DFT results

Q: What does r2SCAN shifted to the HSE06 gap give for AgHfGe2O7 in C2?
A: The refractive index at 589 nm at 28° to the c axis is 2.18, the refractive index along the b axis at 589 nm is 2.76 and the n (λ = 589 nm, E at 42° to a) is 2.78.

Q: What does r2SCAN+U shifted to the HSE06 gap give for CaMg14CrO16 in Pmmm?
A: The index of refraction along a at a wavelength of 589 nm is 1.85, the refractive index along the b axis at 589 nm is 1.72 and the index of refraction along c at a wavelength of 589 nm is 1.72.

Q: What does r2SCAN shifted to the HSE06 gap + spin-orbit coupling give for Ra2PoBr2 in P-3m1?
A: The n_o(589 nm) is 2.28 and the index of refraction along c at a wavelength of 589 nm is 2.19.

Q: What does r2SCAN+rVV10 shifted to the HSE06 gap give for Cs2AgCl5 in I4mm?
A: The n_o(589 nm) is 0.30 and the index of refraction along c at a wavelength of 589 nm is 0.35.

Task: estimate the r2SCAN shifted to the HSE06 gap result for Ba2H3Cl in P-3m1.
Answer: n_o(589 nm) 2.04 and index of refraction along c at a wavelength of 589 nm 1.96

Q: What does r2SCAN+rVV10 shifted to the HSE06 gap give for C6H26N4O10S2 in P-1?
A: The refractive index at 589 nm at 42° to the c axis is 1.55, the index of refraction at 589 nm along a principal axis tilted 17° from b is 1.55 and the n (λ = 589 nm, E at 50° to a) is 1.57.

Q: What does r2SCAN shifted to the HSE06 gap give for RbPoO2(OH) in P-1?
A: The index of refraction at 589 nm along a principal axis tilted 13° from b is 1.84, the n (λ = 589 nm, E at 43° to a) is 1.95 and the n (λ = 589 nm, E at 47° to a) is 1.97.

Q: What does r2SCAN+U shifted to the HSE06 gap give for tetragonal perovskite CaMnO3?
A: The n_o(589 nm) is 3.01 and the index of refraction along c at a wavelength of 589 nm is 2.88.

Task: estimate the r2SCAN+U+rVV10 shifted to the HSE06 gap result for K2MoI4Cl2 in C2/m.
Answer: refractive index at 589 nm at 57° to the c axis 1.79, refractive index along the b axis at 589 nm 2.09 and n (λ = 589 nm, E at 17° to a) 2.17

Task: estimate the r2SCAN shifted to the HSE06 gap result for AcCrO4F in C2/m.
Answer: refractive index along the b axis at 589 nm 1.85, refractive index n for 589 nm light polarised nearly normal to the b–c plane 1.93 and refractive index at 589 nm at 7° to the c axis 1.95

Task: estimate the r2SCAN+U shifted to the HSE06 gap result for Ba3Ce2O5F2 in I4/mmm.
Answer: n_o(589 nm) 1.98 and index of refraction along c at a wavelength of 589 nm 1.92

Q: What does r2SCAN+U shifted to the HSE06 gap give for Rb2Fe(SO4)2·6H2O in P21/c?
A: The refractive index n for 589 nm light polarised nearly normal to the b–c plane is 1.52, the refractive index along the b axis at 589 nm is 1.53 and the refractive index at 589 nm at 8° to the c axis is 1.54.
In experiments on it, the refractive index is 1.4977 (at 589 nm, greatest principal value).

Task: estimate the r2SCAN+rVV10 shifted to the HSE06 gap result for C12H6O4·2H2O in P-1.
Answer: n (λ = 589 nm, E at 23° to a) 1.52, index of refraction at 589 nm along a principal axis tilted 34° from b 1.77 and refractive index at 589 nm at 50° to the c axis 2.61

Q: What does r2SCAN+rVV10 shifted to the HSE06 gap give for Cs3Rb2KAs2 in P3m1?
A: The n_o(589 nm) is 1.92 and the index of refraction along c at a wavelength of 589 nm is 3.20.

Task: estimate the r2SCAN+U shifted to the HSE06 gap result for LiAgUCl6 in P-31c.
Answer: n_o(589 nm) 1.89 and index of refraction along c at a wavelength of 589 nm 1.87

Task: estimate the r2SCAN shifted to the HSE06 gap result for K4IrO5 in I4.
Answer: n_o(589 nm) 2.20 and index of refraction along c at a wavelength of 589 nm 1.86